First-principles data

We ran RPBE ΔSCF on r2SCAN+rVV10 geometries on a surface Ru atom (bonded to 6 Al and 4 Ru, and to 2 C and Co of the adsorbate; 0.1 Å above the adsorbate-free surface's top heavy atom) beside reacted dicobalt hexacarbonyl tert-butylacetylene (split into C10H9Co2O4 (on Al and Ru), 2 × CO (on Ru) and H (on Ru)) on bare RuAl(110) (coverage 1.00 per nm²) (remark: its lab check passed, but had no case like this; other products may be lower) and found that its core-level Ru 3d5/2 binding-energy shift (relative to the substrate's own line) is 0.68 eV.